First-principles data

amorphous SiO2 with 4.1 OH per nm², reaction OH* + Hacac → acac* + H2O (Hacac = acetylacetone (enol)), 1.45 nm² cell, gas at 10 Pa by transition-state theory on ωB97M-V//r²SCAN+rVV10 (remark: r2SCAN+rVV10 missed its lab check on sticking probabilities; a higher saddle may lie on the way; one patch of a glass that a learned potential made; the slab has a lower form) -> activation energy for reaction out of the adsorbed state from the Arrhenius equation at 250 °C 1.41 eV, log10 of the surface reaction rate constant relative to the adsorbed state, k in s⁻¹, T = 250 °C -1.8, log10 of the rate constant of the reverse reaction in s⁻¹ at 250 °C 8.4, log10 of the reaction probability per surface collision at 250 °C -9.7
clean C54-TiSi2(001) surface, reaction SiMe2(NMe2)2 → SiMe2(NMe2)* + NMe2* (with further changes of bonds; SiMe2(NMe2)2 = bis(dimethylamino)dimethylsilane), 1.57 nm² slab cell, gas phase at 10 Pa by transition-state theory on r²SCAN+rVV10 (remark: this method missed its lab check on sticking probabilities; a lower path may exist; other bonds change too; the slab has a lower form) -> activation energy for reaction out of the adsorbed state from the Arrhenius equation at 250 °C 0.47 eV, log10 of the forward prefactor in s⁻¹ at 250 °C, with the adsorbed state as the initial state 11.2, log10 of the surface reaction rate constant relative to the adsorbed state, k in s⁻¹, T = 250 °C 6.6, log10 of the rate constant of the reverse reaction in s⁻¹ at 250 °C 1.0, log10(r_fwd / s⁻¹) per site at 250 °C, reverse reaction neglected 2.7
amorphous Si3N4 with 4.3×10¹⁴ cm⁻² NH2 and 4.3×10¹⁴ cm⁻² NH, reaction RuO4 → RuO4* (in which the surface's Si-N bond parts) at a full inhibitor layer of CF3COOH (bound by CF3COOH + NH2* → C2O2F3* + NH3; 3.4 per nm²), less one molecule per cell,, 1.16 nm² slab cell, gas phase at 10 Pa by transition-state theory on optB88-vdW//r²SCAN+rVV10 (remark: not checked against measurements; a lower path may exist; a structure isn't fully relaxed; from a constrained structure, not a true saddle; its edge-sharing tetrahedra may be unusually reactive; one patch of a glass that a learned potential made; the slab has a lower form; with estimated vibrations) -> activation energy for reaction out of the adsorbed state from the Arrhenius equation at 250 °C 4.77 eV, log10 of the surface reaction rate constant relative to the adsorbed state, k in s⁻¹, T = 250 °C -33.7, log10 of the reaction probability per surface collision at 250 °C -43.9
bare W(110), reaction C4H7O* + H2O → butanal + OH* at a full inhibitor layer of butanal (bound by butanal → C4H7O* + ½ H2; 4.0 per nm²), 1.48 nm² cell, gas at 10 Pa by transition-state theory on r²SCAN+rVV10 (remark: this method missed its lab check on layers' densities and losses; a higher saddle may lie on the way) -> activation energy for reaction out of the adsorbed state from the Arrhenius equation at 250 °C 1.39 eV, log10 of the forward prefactor in s⁻¹ at 250 °C, with the adsorbed state as the initial state 13.1, log10 of the surface reaction rate constant relative to the adsorbed state, k in s⁻¹, T = 250 °C -0.4, log10 of the rate constant of the reverse reaction in s⁻¹ at 250 °C 4.1, log10 of the reaction probability per surface collision at 250 °C -10.7
OH-terminated amorphous Al2O3 (7.2 OH nm⁻²), reaction OH* + PhCOOH → C7H5O2* + H2O (PhCOOH = benzoic acid), 1.11 nm² slab cell, gas phase at 10 Pa by transition-state theory on optB88-vdW//r²SCAN+rVV10 (remark: r2SCAN+rVV10 missed its lab check on sticking probabilities; a lower path may exist; an unconfirmed saddle; includes a surface proton's move; one patch of a glass that a learned potential made; the slab has a lower form; with estimated vibrations) -> activation energy for reaction out of the adsorbed state from the Arrhenius equation at 250 °C 0.44 eV, log10 of the surface reaction rate constant relative to the adsorbed state, k in s⁻¹, T = 250 °C 9.3
Cu(111) (clean surface), reaction Mo(MeCp)(CO)2(NO) → O* + C8H7MoNO2* (Mo(MeCp)(CO)2(NO) = dicarbonyl(methylcyclopentadienyl)(nitrosyl)molybdenum), 0.88 nm² slab cell, gas phase at 10 Pa by transition-state theory on rev-vdW-DF2//r²SCAN+rVV10 (remark: this method missed its lab check on sticking probabilities; with estimated vibrations) -> activation energy for reaction out of the adsorbed state from the Arrhenius equation at 250 °C 0.81 eV, log10 of the surface reaction rate constant relative to the adsorbed state, k in s⁻¹, T = 250 °C 4.6, log10 of the rate constant of the reverse reaction in s⁻¹ at 250 °C -3.2, log10 of the reaction probability per surface collision at 250 °C -7.1
bare Ru(0001), reaction SiH3(NiPr2) → SiH2(NiPr2)* + H* (SiH3(NiPr2) = (diisopropylamino)silane) at a full inhibitor layer of butanethiol (bound by BuSH → C4H9S* + ½ H2; 5.7 per nm²), less one molecule per cell,, 1.57 nm² cell, gas at 10 Pa by transition-state theory on rev-vdW-DF2//r²SCAN+rVV10 (remark: not checked against measurements; from a constrained structure, not a true saddle; the top may be a constrained point on the way into the layer; with estimated vibrations) -> activation energy for reaction out of the adsorbed state from the Arrhenius equation at 250 °C 1.06 eV, log10 of the surface reaction rate constant relative to the adsorbed state, k in s⁻¹, T = 250 °C 1.8, log10 of the reaction probability per surface collision at 250 °C -12.0
amorphous Ta2O5 with 4.7 OH per nm², reaction O-H* + Ru(PhEt)(Et-chd) → O-Ru(PhEt)(Et-chd·H)* (Ru(PhEt)(Et-chd) = (1-ethyl-1,4-cyclohexadiene)(ethylbenzene)ruthenium), 1.27 nm² cell, gas at 10 Pa by transition-state theory on optB88-vdW//r²SCAN+rVV10 (remark: r2SCAN+rVV10 missed its lab check on sticking probabilities; a lower path may exist; a structure isn't fully relaxed; one patch of a glass that a learned potential made; the slab has a lower form; with estimated vibrations) -> activation energy for reaction out of the adsorbed state from the Arrhenius equation at 250 °C 0.56 eV, log10 of the surface reaction rate constant relative to the adsorbed state, k in s⁻¹, T = 250 °C 6.3, log10(r_fwd / s⁻¹) per site at 250 °C, reverse reaction neglected 4.1